Computed values

orthorhombic In3 Y2 Zn1 in Fmmm, #69 / DFT-r2SCAN / states at the Fermi level 0.43 per eV per atom
tetragonal Cu2 F8 Li1 Lu1 in I422, #97 / DFT-r2SCAN / theoretical least direct gap 2.26 eV